Calculated properties

When RhPtAl2 (Fm-3m) is calculated with DFT-PBEsol, the cell volume per atom is 13.7 A^3/atom.